Calculations on KBa3Mn6Ga2As8 (P-3m1) (j: 1.1, double counting: fixed, bands: r2scan, kelvin: 600) with r2SCAN+DMFT at 600 K with J = 1.1 eV and a fixed double counting, paramagnetic, with an assumed rate for phonons (remark: sensitive to the assumed scattering) yield a S(600 K) from paramagnetic DMFT of -10 μV/K.

Calculations on CoNi3Be5 (P3m1) with phonons alone in r2SCAN, at 300 K yield an electron mean free path λ at room temperature (r2SCAN) of 14.3 nm.

With r2SCAN meta-GGA, we obtain for Sc3As2Te (P-3m1) a phonon-limited resistivity at room temperature along the most conductive direction (r2SCAN) of 14.78 μΩ-cm, a resistivity ratio of the least conductive to the most conductive direction at the r2SCAN level of 3.60, a ρph(77 K) from Ziman's formula with r2SCAN of 2.23 μΩ-cm, a r2SCAN phonon-limited TCR at room temperature of 0.380 % per K, a Drude relaxation time at room temperature (r2SCAN) of 24.3 fs and a r2SCAN plasma frequency of 3.22 eV.

With GW (G₀W₀@r2SCAN), we obtain for ZnGa2GeAs4 (I-42m) (start: r²SCAN) a theoretical energy band gap of 1.2 eV.

Calculations on Pt5Si3 (Imm2) with r2SCAN meta-GGA yield a theoretical energy band gap of 0.0 eV.

Calculations on AlF3 (Im-3) with r2SCAN meta-GGA yield an ε_elec from r2SCAN of 1.90.

With r2SCAN meta-GGA, we obtain for Pb6UO12 (R3) a magnetic moment per atom of 0.0 μB per atom.

Calculations on NiIrO4 (Cmmm) with r2SCAN meta-GGA yield a ρ_calc of 8.59 g cm⁻³, an energy relative to competing phases of 3 meV atom⁻¹, an E_coh of 4.82 eV/atom and a density of states at the Fermi energy of 0.26 per eV per atom.

Calculations on ScHfPt2SnBi (P-4m2) with r2SCAN meta-GGA yield a G of 58 GPa and a tensile modulus of 151 GPa.

Calculations on KGeB3 (R-3m) with r2SCAN meta-GGA yield a magnetic moment per atom of 0.0 μB per atom.

Calculations on HgZnSn2P4 (I-42m) (temperature: 300) with Boltzmann equation in r2SCAN+rVV10 yield a direction-averaged lattice contribution to the thermal conductivity at room temperature from Boltzmann transport theory at the r2SCAN level of 9.07 W/mK, a lowest directional κL at room temperature (r2SCAN, phonon BTE) of 7.72 W/mK, a κL anisotropy (max/min) at room temperature from the r²SCAN phonon BTE of 1.26, a mean phonon Γ/ω at room temperature (r2SCAN BTE) of 0.59 % and a proportion of κL due to wave-like phonon tunnelling at room temperature (Boltzmann equation, r2SCAN) of 0.69 %.

With HSE06 hybrid DFT, we obtain for KZnCrO4F (C2/c) a theoretical Eg (direct) of 3.99 eV.